CsCaBi (space group P4/nmm, No. 129) by r2SCAN with spin-orbit coupling -> bandgap computed using r2SCAN with SOC 1.17 eV
LaMn3Cr4O12 (space group P1, No. 1) by r2SCAN+U (remark: the magnetic order is undecided) -> maximum magnetic moment on an individual atom 3.36 Bohr magnetons, μ_0M 0.00 T
Pb2ZnF6 (space group Cmce) by HSE -> calculated E_gap 6.06 eV
VMnB2 (space group C2/c, No. 15) by r²SCAN -> maximum magnetic moment on an individual atom 2.19 Bohr magnetons, μ_0M 0.66 T, abs(P(E_F)) 29 %, lowest energy among non-FM spin configurations, referenced to FM 39 meV per magnetic atom
ThRu3B2 (space group P6/mmm, No. 191), (11-21) surface plane by r²SCAN -> E_surf 2.08 J/m^2
ScFe2P2 (space group I4/mmm, No. 139) by r²SCAN -> theoretical density 5.75 g/cc, cohesion energy 4.87 eV/atom, density of states at the Fermi level 0.46 per eV per atom
CsNaLa2O4 (space group Pm, No. 6) by r2SCAN+rVV10 -> E_f -2.81 eV/atom
SrNbMo2Te3 (space group Pm, No. 6) by r²SCAN -> volume per atom 25.9 Å³/atom